| Compound | Space group | Method | Electron effective mass m* [mₑ] |
|---|---|---|---|
| Zn2PbCs2S4 | C2/m | LDA | 0.49 |